crystal	symmetry	theory	result
W<sub>2</sub>Mn<sub>3</sub>Co	R-3m	r2SCAN meta-GGA	μ_0M_s 0.32 T; electron spin polarisation at ε<sub>F</sub> -26 %
W<sub>2</sub>Fe<sub>3</sub>Pt<sub>4</sub>	C2/m	r2SCAN meta-GGA	μ_0M_s 0.64 T; electron spin polarisation at ε<sub>F</sub> -55 %
K<sub>2</sub>UPu<sub>2</sub>Se<sub>6</sub>	C2/m	r2SCAN+rVV10	μ_0M_s 0.39 T
La<sub>4</sub>Al	C2/m	r2SCAN meta-GGA	μ_0M_s 0.050 T; electron spin polarisation at ε<sub>F</sub> -22 %